- isolated neutral As–Hg atom pair, lowest electronic state found, interaction energy divided by the bare nuclear Coulomb repulsion: scalar-relativistic r²SCAN (remark: not checked against measurements) screening function of the repulsive pair potential at 2.4 Å 7.79e-06, screening function of the repulsive pair potential at 2.6 Å -8.11e-06, screening function of the repulsive pair potential at 2.8 Å -1.24e-05
- an isolated pair of neutral B and Ge atoms, lowest electronic state found, the interaction energy over the bare nuclei's repulsion: scalar-relativistic r²SCAN (remark: not checked against measurements) screening function of the repulsive pair potential at 0.1 Å 0.484, screening function of the repulsive pair potential at 0.125 Å 0.420, screening function of the repulsive pair potential at 0.15 Å 0.364, screening function of the repulsive pair potential at 0.2 Å 0.275, screening function of the repulsive pair potential at 0.25 Å 0.213, screening function of the repulsive pair potential at 0.3 Å 0.171